Simulation summary

Calculations on Br$_2$La$_2$Sb (R$\bar{3}$m) with r²SCAN+rVV10 yield an exfoliation energy normalised by in-plane area of 13.17 meV/Å². With r²SCAN+D4, we obtain for I$_3$Rh (C2/m) an exfoliation energy normalised by in-plane area of 12.8 meV/Å² and an exfoliation energy E$_{exf}$ (dispersion term omitted) of 3.21 meV/Å².